First-principles data

| formula | symmetry | case | theory | result |
|---|---|---|---|---|
| Ir2SnPb7 | Cm | +1.5% biaxial strain in the (001) plane, other dimensions held | PET-OMat-S (machine-learned potential) | energy relative to the unstrained cell 4.736 meV/atom; mean in-plane stress, positive in tension 1.766 GPa |
| Mg₂Ta₂O₇ | C2/m, No. 12 | -1% uniaxial deformation along [100] | PET-MAD-S 1.6 (machine-learned potential) | energy relative to the unstrained cell 0.674 meV/atom; uniaxial stress, positive in tension -1.597 GPa |